MnNi2Co3 [No. 12] / HISS / magnetization M 1.79 μB/atom
Nd2MnO4 [No. 139] / r2SCAN / magnetization M 1.57 μB/atom
Ni3Co [No. 194] / optPBE-vdW / magnetization M 0.89 μB/atom; vs observed: Co0.25Ni0.75 (alloy, fcc, Fm-3m): saturation moment per atom = 0.876 μB (298 K)
CaNi3SiGe3O12 [No. 148] / HSE06 / magnetization M 0.30 μB/atom
Mn5Pd [P-3m1], on the lattice of Co5Pd / HISS / magnetization M 1.75 μB/atom
Ca3Ni2O5 [Cmmm] / BEEF-vdW / magnetization M 0.03 μB/atom
Sc2MnNi [No. 123] / PBEsol+SOC / magnetization M 0.68 μB/atom
Sc6CoNi [No. 65] / r2SCAN (remark: doubtful) / magnetization M 0.56 μB/atom
Ba2LuRuO6 [No. 123], on the lattice of Sr2LuRuO6 / vdW-DF2 / magnetization M 0.25 μB/atom
RhCo3Ni2Cu6 [No. 139] / HSE06 / magnetization M 0.82 μB/atom
Co3Rh5 [No. 123] / BEEF-vdW / magnetization M 0.74 μB/atom
K3CrO4 [No. 121] / LDA+U / magnetization M 0.12 μB/atom
UCoP2 [No. 129], +1% uniaxial strain along [001] / r2SCAN / magnetization M 0.65 μB/atom
VSn2S5Se [No. 156] / HSEsol / magnetization M 0.12 μB/atom
BaCu3O4 [No. 65], -1.5% uniaxial strain along [100] / HSE06 (remark: doubtful) / magnetization M 0.12 μB/atom
PtCo4Ni3 [No. 25] / MGGAC / magnetization M 1.26 μB/atom
NpS2 [P4/nmm] / mBEEF / magnetization M 1.21 μB/atom
Fe2Pt [No. 164], at 20 GPa / optB86b-vdW / magnetization M 1.94 μB/atom
MnAl [No. 221], spins up-up-down-down / LDA / magnetization M 0.00 μB/atom
WMoIr2Co4 [No. 38], -1% biaxial strain in the (001) plane / PBEsol / magnetization M 0.13 μB/atom
Fe7GaN2 [No. 123] / HSE06 / magnetization M 1.75 μB/atom
ScCo2Sn [No. 123], P4/mmm order with 33% unlike pairs / r2SCAN (remark: doubtful) / magnetization M 0.35 μB/atom; vs observed: ScCo2Sn (Fm-3m): saturation moment per atom = 0.255 μB (at 4.2 or 5 K)
Cu5Ni7 [No. 156] / MN15-L / magnetization M 0.36 μB/atom
TaCo2 [Fd-3m] / WC / magnetization M 0.18 μB/atom